First-principles data

- BiSbSeTe2, Sn substituting for Sb in a sheet, 1 in 7: DFT-HSE06 total spin magnetic moment of the cell 1 Bohr magnetons, maximum spin magnetic moment on a single atom 0.186 Bohr magnetons
- AlIn6N7 (R3m, no. 160), nitrogen-site germanium (Ge_N) (site 5 of 7), 3.57% Ge substitution: DFT-PBEsol (remark: doubtful: the moment doesn't fit the electron count, so bands are partly filled on this k-mesh) total spin magnetic moment of the cell 0.556 Bohr magnetons, maximum spin magnetic moment on a single atom 0.130 Bohr magnetons
- Mg5Zn3O8 (I4/mmm), Cu substituting for Mg (site 2 of 2), 1 in 10: DFT-r2SCAN total spin magnetic moment of the cell 1 Bohr magnetons, maximum spin magnetic moment on a single atom 0.652 Bohr magnetons
- Bi2MgTe4, bismuth-site zirconium (Zr_Bi) in a sheet, substituted fraction x = 1/8: r2SCAN+rVV10 (remark: doubtful) total spin magnetic moment of the cell 0.932 Bohr magnetons
- LiSO3F (C2/m, no. 12), lithium-site nickel (Ni_Li), substituted fraction x = 1/8: DFT-PBEsol total spin magnetic moment of the cell 1 Bohr magnetons, maximum spin magnetic moment on a single atom 0.951 Bohr magnetons
- γ-Y2Si2O7, silicon-site gallium (Ga_Si), substituted fraction x = 1/8: r2SCAN+D3(BJ)-ATM total spin magnetic moment of the cell 1 Bohr magnetons, maximum spin magnetic moment on a single atom 0.654 Bohr magnetons
- Zn4Mg2S5Se (Cm, no. 8), zinc-site indium (In_Zn) (site 2 of 4), substituted fraction x = 1/12: r2SCAN+D3(BJ)-ATM (remark: doubtful: the moment doesn't fit the electron count, so bands are partly filled on this k-mesh) total spin magnetic moment of the cell 0.750 Bohr magnetons, maximum spin magnetic moment on a single atom 0.190 Bohr magnetons
- ScAgSnS4 (Imma), Bi substituting for Sn, 1 in 4: DFT-r2SCAN (remark: doubtful: the moment doesn't fit the electron count, so bands are partly filled on this k-mesh) total spin magnetic moment of the cell 0.532 Bohr magnetons, maximum spin magnetic moment on a single atom 0.060 Bohr magnetons